1. gaseous AsH(vinyl), name: hydrido(vinyl)arsenic: CCSD(T)//ωB97X-D3(BJ) (remark: not checked against measurements) vertical ionisation energy (VIE) 8.18 eV, adiabatic ionization energy (AIE) 8.14 eV, vertical EA 1.17 eV, electron affinity (adiabatic) 1.28 eV, negative-ion vertical detachment energy 1.27 eV
2. gaseous ZrEtCl, name: chloro(ethyl)zirconium: r2SCAN-D4//ωB97X-D3(BJ) (remark: not checked against measurements; a ground state's spin is unsure) vertical ionisation energy (VIE) 6.54 eV, adiabatic ionization energy (AIE) 6.38 eV, vertical EA 0.60 eV, electron affinity (adiabatic) 0.70 eV
3. gaseous SiMe(NH2), name: amido(methyl)silicon: B2GP-PLYP-D3(BJ)//ωB97X-D3(BJ) (remark: not checked against measurements) vertical ionisation energy (VIE) 8.26 eV, adiabatic ionization energy (AIE) 7.81 eV
4. gaseous LaCl3(NCMe), name: (acetonitrile)trichlorolanthanum: PBE0-D3(BJ)//ωB97X-D3(BJ) (remark: not checked against measurements) vertical ionisation energy (VIE) 9.88 eV, adiabatic ionization energy (AIE) 9.17 eV, vertical EA 0.43 eV, electron affinity (adiabatic) 1.39 eV, negative-ion vertical detachment energy 2.93 eV
5. gaseous SiMe3(NEt2), name: (diethylamino)trimethylsilane: ωB97M-V//ωB97X-D3(BJ) (remark: not checked against measurements) vertical ionisation energy (VIE) 7.77 eV, adiabatic ionization energy (AIE) 7.38 eV
6. gaseous ZnHMe, name: hydrido(methyl)zinc: PBE0-D3(BJ)//ωB97X-D3(BJ) (remark: not checked against measurements) vertical ionisation energy (VIE) 9.86 eV, adiabatic ionization energy (AIE) 9.37 eV
7. gaseous IrCp(cod), name: (1,5-cyclooctadiene)(cyclopentadienyl)iridium: r2SCAN-D4//ωB97X-D3(BJ) (remark: not checked against measurements) vertical ionisation energy (VIE) 7.00 eV, adiabatic ionization energy (AIE) 6.62 eV
8. gaseous Y(OMe)2, name: dimethoxoyttrium: r2SCAN-D4//ωB97X-D3(BJ) (remark: not checked against measurements) vertical ionisation energy (VIE) 5.49 eV, adiabatic ionization energy (AIE) 5.41 eV, vertical EA 0.56 eV, electron affinity (adiabatic) 0.62 eV, negative-ion vertical detachment energy 0.63 eV
9. gaseous Hf(OMe)4(OH2), name: aquatetramethoxohafnium: ωB97M-V//ωB97X-D3(BJ) (remark: not checked against measurements) vertical ionisation energy (VIE) 9.59 eV, adiabatic ionization energy (AIE) 8.41 eV
10. gaseous HfCl3(NEtMe), name: trichloro(ethylmethylamido)hafnium: PBE0-D3(BJ)//ωB97X-D3(BJ) (remark: not checked against measurements) vertical ionisation energy (VIE) 8.87 eV, adiabatic ionization energy (AIE) 8.31 eV, electron affinity (adiabatic) 0.59 eV, negative-ion vertical detachment energy 1.62 eV
11. gaseous InH2, name: indium dihydride: PBE0-D3(BJ)//ωB97X-D3(BJ) (remark: not checked against measurements) vertical ionisation energy (VIE) 7.65 eV, adiabatic ionization energy (AIE) 6.71 eV, vertical EA 0.88 eV, electron affinity (adiabatic) 1.32 eV, negative-ion vertical detachment energy 1.61 eV
12. gaseous AlHMe2, name: hydridodimethylaluminium (DMAH): r2SCAN-D4//ωB97X-D3(BJ) (remark: this method's mean absolute error is over its lab check's limit) vertical ionisation energy (VIE) 9.71 eV
13. gaseous CFI, name: fluoroiodomethylene: ωB97M-V//ωB97X-D3(BJ) vertical ionisation energy (VIE) 9.81 eV, adiabatic ionization energy (AIE) 9.33 eV
14. gaseous RuO2H, name: hydridodioxoruthenium: ωB97M-V//ωB97X-D3(BJ) (remark: not checked against measurements) vertical ionisation energy (VIE) 10.69 eV, vertical EA 2.70 eV, electron affinity (adiabatic) 2.98 eV, negative-ion vertical detachment energy 3.03 eV
15. gaseous MoF3Cl, name: chlorotrifluoromolybdenum: B2GP-PLYP-D3(BJ)//ωB97X-D3(BJ) (remark: not checked against measurements) vertical ionisation energy (VIE) 9.51 eV, adiabatic ionization energy (AIE) 9.23 eV, vertical EA 1.04 eV, electron affinity (adiabatic) 2.43 eV, negative-ion vertical detachment energy 3.89 eV
16. gaseous ZnEtPh, name: ethyl(phenyl)zinc: B2GP-PLYP-D3(BJ)//ωB97X-D3(BJ) (remark: not checked against measurements) vertical ionisation energy (VIE) 8.92 eV, adiabatic ionization energy (AIE) 8.33 eV
17. gaseous GaMe(SiMe3), name: methyl(trimethylsilyl)gallium: CCSD(T)//ωB97X-D3(BJ) (remark: not checked against measurements) vertical ionisation energy (VIE) 6.41 eV, adiabatic ionization energy (AIE) 5.51 eV, vertical EA 0.63 eV, electron affinity (adiabatic) 1.18 eV, negative-ion vertical detachment energy 1.59 eV
18. gaseous GeMe2Br, name: bromodimethylgermanium: ωB97M-V//ωB97X-D3(BJ) (remark: not checked against measurements) vertical ionisation energy (VIE) 7.90 eV, adiabatic ionization energy (AIE) 6.85 eV, vertical EA 1.28 eV, electron affinity (adiabatic) 2.14 eV, negative-ion vertical detachment energy 2.72 eV
19. gaseous Ge(NH2)2, name: diamidogermanium: B2GP-PLYP-D3(BJ)//ωB97X-D3(BJ) (remark: not checked against measurements) vertical ionisation energy (VIE) 9.24 eV, adiabatic ionization energy (AIE) 8.64 eV
20. gaseous RhI2, name: rhodium diiodide: ωB97M-V//ωB97X-D3(BJ) (remark: not checked against measurements; a ground state's spin is unsure) vertical ionisation energy (VIE) 9.04 eV, AIE (cation rearranges) 8.59 eV, electron affinity (adiabatic) 3.72 eV
21. gaseous SiH(NEt2), name: (diethylamido)hydridosilicon: B2GP-PLYP-D3(BJ)//ωB97X-D3(BJ) (remark: not checked against measurements) vertical ionisation energy (VIE) 8.17 eV, adiabatic ionization energy (AIE) 7.70 eV
22. gaseous FeI2(CO)2, name: dicarbonyldiiodoiron: ωB97M-V//ωB97X-D3(BJ) (remark: not checked against measurements; far from the other functionals; a ground state's spin is unsure) vertical ionisation energy (VIE) 8.91 eV
23. gaseous FeO(OH), name: hydroxooxoiron: r2SCAN-D4//ωB97X-D3(BJ) (remark: not checked against measurements; a ground state's spin is unsure) vertical ionisation energy (VIE) 10.07 eV, vertical EA 1.84 eV, electron affinity (adiabatic) 1.93 eV
24. gaseous Al(vinyl)Cl, name: chloro(vinyl)aluminium: B2GP-PLYP-D3(BJ)//ωB97X-D3(BJ) (remark: not checked against measurements) vertical ionisation energy (VIE) 7.84 eV, adiabatic ionization energy (AIE) 6.94 eV, vertical EA 1.08 eV, electron affinity (adiabatic) 1.59 eV, negative-ion vertical detachment energy 1.99 eV
25. gaseous LaEtCl2, name: dichloro(ethyl)lanthanum: CCSD(T)//ωB97X-D3(BJ) (remark: not checked against measurements) vertical ionisation energy (VIE) 8.63 eV, adiabatic ionization energy (AIE) 7.64 eV, vertical EA 0.85 eV, electron affinity (adiabatic) 1.05 eV, negative-ion vertical detachment energy 1.24 eV
26. gaseous [LiH]2, name: lithium hydride dimer: B2GP-PLYP-D3(BJ)//ωB97X-D3(BJ) (remark: not checked against measurements) vertical ionisation energy (VIE) 8.24 eV, adiabatic ionization energy (AIE) 7.02 eV
27. gaseous Sb(NH2), name: amidoantimony: CCSD(T)//ωB97X-D3(BJ) (remark: not checked against measurements; a ground state's spin is unsure) vertical ionisation energy (VIE) 7.50 eV, adiabatic ionization energy (AIE) 7.32 eV, vertical EA 0.87 eV, electron affinity (adiabatic) 0.96 eV
28. gaseous Ni(CO)2(thf), name: dicarbonyl(tetrahydrofuran)nickel: ωB97M-V//ωB97X-D3(BJ) (remark: not checked against measurements; the double hybrid and the other functionals disagree) vertical ionisation energy (VIE) 6.83 eV, adiabatic ionization energy (AIE) 6.14 eV, adiabatic electron affinity EA_ad (anion fragments into a weakly bound complex) 0.05 eV, E(neutral) − E(anion) at the optimised anion geometry (weakly bound fragments) 0.90 eV
29. gaseous ZrCl3(OSiMe3), name: trichloro(trimethylsiloxo)zirconium: ωB97M-V//ωB97X-D3(BJ) (remark: not checked against measurements) vertical ionisation energy (VIE) 10.71 eV, adiabatic ionization energy (AIE) 9.61 eV, vertical EA 0.33 eV, electron affinity (adiabatic) 1.14 eV, negative-ion vertical detachment energy 2.07 eV
30. gaseous MoOI2, name: diiodooxomolybdenum: B2GP-PLYP-D3(BJ)//ωB97X-D3(BJ) (remark: not checked against measurements; spin-contaminated) vertical ionisation energy (VIE) 8.60 eV
31. gaseous SiMe3Cl, name: chlorotrimethylsilane: r2SCAN-D4//ωB97X-D3(BJ) (remark: not checked against measurements) vertical ionisation energy (VIE) 10.04 eV, adiabatic ionization energy (AIE) 9.48 eV
32. gaseous ZrHF, name: fluorohydridozirconium: CCSD(T)//ωB97X-D3(BJ) (remark: not checked against measurements) vertical ionisation energy (VIE) 7.14 eV, adiabatic ionization energy (AIE) 7.04 eV